Calculated properties

Task: estimate the r²SCAN+rVV10 shifted to the HSE06 gap result for triclinic C₆H₉Br₂IN₂ [#2].
Answer: direct absorption edge (α = 1 μm⁻¹) 3.12 eV, computed E_onset − Eg 0.11 eV, direct absorption edge (α = 10 μm⁻¹) 3.33 eV, direct absorption coefficient at 589 nm 0.00 per μm and theoretical maximum power conversion efficiency of a 0.5 μm thick solar cell from direct absorption 3.2 %

Task: estimate the r2SCAN result for magnetoplumbite-type PbAl₁₂O₁₉.
Answer: VB1–VB2 splitting 0.00 eV